Calculated properties

formula & symmetry & case & expt. & theory & remark & result \\
\hline
CdSiO$_{3}$ (cadmium metasilicate) & R$\bar{3}$ & - & CdSiO3 (monoclinic, P21/c): formation enthalpy -1189 kJ/mol (298 K) & PBEsol & - & formation energy per atom -2.10 eV per atom \\
TiRu$_{2}$IrCo$_{4}$ & C2/m & Rh incorporated on the Co sublattice (RhCo) (site 1 of 3), substitution level 1/16 & - & PBEsol & - & lattice constant a 8.849 Å; b-axis length 5.163 Å; c lattice constant 5.123 Å; mean dopant–neighbour distance over the 12 closest atoms 2.609 Å; volumetric strain based on volume per atom 0.976 % \\
MgZr$_{3}$N & Pm$\bar{3}$m & neutral missing Mg atom (VMg), relative to the pure elements, supercell of 35 atoms & - & BEEF-vdW & - & ΔE$_{f}$ 2.83 eV \\
BiN$_{9}$ & P$\bar{1}$ & O incorporated on the N sublattice (ON) (site 1 of 9), substitution level 1/36 & - & HSE06+D3(BJ) & - & ΔE$_{sub}$ -0.02 eV \\
KPO$_{2}$H$_{2}$ & C2/c & - & - & HSE06 & - & calculated largest energy gap near the Fermi level 6.670 eV; calculated HOMO-LUMO gap 6.670 eV \\
CuI & - & neutral Cu vacancy in a sheet, 36-atom cell & - & r2SCAN+D3(BJ)-ATM & doubtful & work function φ 5.05 eV \\
TaNb$_{2}$N$_{3}$ & Imm2 & neutral missing Ta atom (VTa), cell size N$_{atoms}$ = 24 & - & PBEsol & - & near-Fermi-level density of states (DOS, window half-width ≈ 0.4 eV) 0.291 states/eV per atom \\
TaRuNiSi$_{3}$ & Cm & - & - & mBEEF & - & near-Fermi-level density of states (DOS, window half-width ≈ 0.4 eV) 0.371 states/eV per atom \\
MgZr$_{3}$N$_{4}$ (100) & I4/mmm & slab thickness = 9.0 Å & - & HISS & - & near-Fermi-level density of states (DOS, window half-width ≈ 0.2 eV) 0.124 states/eV per atom \\
ScGaIn$_{6}$Al$_{2}$N$_{10}$ & C2 & - & - & SG4 & doubtful: it includes the strain energy of another functional's geometry & E$_{mix}$ (ref. ScIn$_{3}$AlN$_{5}$ and GaIn$_{3}$AlN$_{5}$, both Imm2) 2.405 meV atom⁻¹ \\
In$_{3}$Al$_{2}$P$_{2}$As$_{3}$ (100) & Imm2 & slab thickness = 6.2 Å & - & HSE06 & - & calculated lowest direct bandgap 1.343 eV \\
NbV5C4 & P4/m & - & - & r2SCAN-L & - & average volume per atom 9.9 Å³/atom \\
BaVSn2F8 & P-1 & (010) surface, 16.5 Å film & - & r²SCAN & - & magnetic moment 0.25 μB per atom \\
Hg$_{3}$S$_{2}$F$_{2}$ & I2$_{1}$3 & O incorporated on the F sublattice (OF), doped with 12.5% oxygen & - & r²SCAN & - & total magnetic moment per cell 1 Bohr magnetons; max. atomic spin moment m$_{s}$ 0.587 Bohr magnetons \\
ordered YGa$_{0.75}$Al$_{0.25}$ & Pmm2 & neutral Al-on-Y antisite (AlY) (next to 2 Al and 5 Ga), relative to the pure elements, supercell of 32 atoms & - & r2SCAN+SOC & doubtful: it includes the strain energy of another functional's geometry & ΔE$_{f}$ 1.92 eV \\
alpha-PbO2-type germanium dioxide & - & - & GeO2 (amorphous): Poisson's ratio 0.21, longitudinal speed of sound 3.61 km/s (290 K); GeO2 (amorphous, vitreous): shear modulus 18.1 GPa (298 K), Young's modulus 45 GPa (77 K); GeO2 (rutile, P42/mnm): transverse speed of sound 4.9 km/s (298 K); GeO2 (tetragonal, P42/mnm): Debye temperature 870 K & PBEsol & - & isotropic shear modulus μ (Hill approximation) 133.4 GPa; Hill Young's modulus E$_{H}$ 337.6 GPa; Poisson's ratio (Voigt–Reuss–Hill average) 0.266; polycrystalline P-wave velocity 8.164 km/s; transverse wave speed c$_{T}$ in a polycrystalline solid 4.611 km/s; Θ$_{D}$ (elastic) 727.9 K \\
Hg2Zn3CdS2Se4 & P1 & - & - & HSE06 & - & isotropic shear modulus μ (Hill approximation) 22.78 GPa; Hill Young's modulus E$_{H}$ 60.52 GPa; E$_{mix}$ (ref. HgZn$_{2}$SSe$_{2}$ and HgCd$_{2}$SSe$_{2}$, both Cm) 2.265 meV atom⁻¹; Poisson's ratio (Voigt–Reuss–Hill average) 0.329; polycrystalline P-wave velocity 3.835 km/s; transverse wave speed c$_{T}$ in a polycrystalline solid 1.938 km/s \\
ordered In$_{0.5}$Ga$_{0.5}$As & Pmm2 & Cd incorporated on the In sublattice (CdIn) (site 1 of 2), substitution level 1/6 & In0.5Ga0.5As (alloy, F-43m): band gap 0.72 eV (polycrystal, 300 K, direct, n = 5e16 to 2.5e18 cm-3, photoconductivity) & HSE06 & - & calculated largest energy gap near the Fermi level 0.376 eV; calculated HOMO-LUMO gap 0.000 eV \\
K2HOBr & P21/m & (100) surface, 12.6 Å film & - & WC & doubtful: it includes the strain energy of another functional's geometry & surface energy per unit area 0.18 J/m^2 \\
Pd$_{6}$SnBi$_{2}$ & Cm & Al incorporated on the Sn sublattice (AlSn), substitution level 1/4 & - & BEEF-vdW & - & near-Fermi-level density of states (DOS, window half-width ≈ 0.4 eV) 0.400 states/eV per atom \\
TiTe (titanium monotelluride) & Pnma & (100) surface, slab thickness = 10.1 Å & - & PBEsol & - & near-Fermi-level density of states (DOS, window half-width ≈ 0.2 eV) 1.083 states/eV per atom \\
HgSe (mercury selenide) & Pmn2$_{1}$ & (100) surface, slab thickness = 15.8 Å & - & PBEsol+D3(BJ) & doubtful: it includes the strain energy of another functional's geometry & surface energy per unit area 0.33 J/m^2 \\
ordered Sn$_{0.25}$Ge$_{0.75}$ (110) & I$\bar{4}$2d & slab thickness 4.2 Å, H-passivated & - & PBEsol & - & VBM depth below vacuum 4.87 eV \\
Y5SbSe4 & C2/m & Br substituting for Se (site 2 of 2), 1 in 20 & - & HSE06 & doubtful: it includes the strain energy of another functional's geometry & ΔE$_{sub}$ 1.89 eV \\